Pd6Au2Sb (C2/m), 197Au Mössbauer spectrum
functional: r2SCAN
quadrupole splitting (Au): -0.60 mm/s
field gradient Vzz (Au): -5.62 ×10²¹ V/m²
field gradient's asymmetry (Au): 0.23

SrMo3O6(PO4)2 (P2_1/m), at T = 300 K
functional: r2SCAN+U
lattice thermal conductivity (b): 2.7 W/(m K)
lattice thermal conductivity (c): 2.1 W/(m K)

Bi5CuS8 (C2)
functional: GW (G₀W₀@HSE06)
theoretical least direct gap: 0.83 eV

In2Si2O7 (C2/m), point defect O_i
functional: r2SCAN with HSE06 band edges
transition level above valence band (+2/+1): 1.40 eV
transition level below conduction band (+2/+1): 3.31 eV

LiNpSnCl6 (P-31c)
functional: r2SCAN+rVV10 shifted to the HSE06 gap
onset of direct absorption at 1 per μm: 3.53 eV
theoretical onset above band gap: 0.11 eV
onset of direct absorption at 10 per μm: 4.30 eV
direct absorption at 589 nm: 0.00 per μm
efficiency of an ideal solar cell 0.5 μm thick by direct absorption: 0.9 %

Ca6MgGa5 (Cmmm)
functional: r2SCAN
elastic constant (C44): 16.7 GPa

Ag2SiTe3 (Cc)
functional: r2SCAN+rVV10
rms displacement along one axis at 0 K (Ag): 0.057 Å
rms displacement along one axis at 0 K (Si): 0.053 Å
rms displacement along one axis at 0 K (Te): 0.044 Å

Ba5Ir2O10 (C222_1)
functional: r2SCAN
field gradient Vzz (Ir): 31.2 ×10²¹ V/m²
field gradient's asymmetry (Ir): 0.18
quadrupole coupling size (Ir): 615 MHz
highest NQR line (Ir): 309 MHz

La2Pd4AuGa3 (P-4m2), 197Au Mössbauer spectrum
functional: r2SCAN
quadrupole splitting (Au): 0.24 mm/s
field gradient Vzz (Au): 2.31 ×10²¹ V/m²
field gradient's asymmetry (Au): 0.00

PbSe(110) (Fm-3m)/SiGe(110) (F-43m) heterointerface
functional: r2SCAN+rVV10 with HSE06 band edges
remark: this method missed its lab check
conduction offset (film less substrate): -1.09 eV

Rh2S3(001) (Pbcn)/Y3Al5O12(110) (Ia-3d) stack
functional: r2SCAN+rVV10
work of separation: 0.95 J/m²
interface dipole: 0.12 eV

Rb2BiF6 (P2_1/c)
functional: r2SCAN shifted to the HSE06 gap
theoretical onset above band gap: 0.08 eV
onset of direct absorption at 10 per μm: 1.63 eV
efficiency of an ideal solar cell 0.5 μm thick by direct absorption: 4.2 %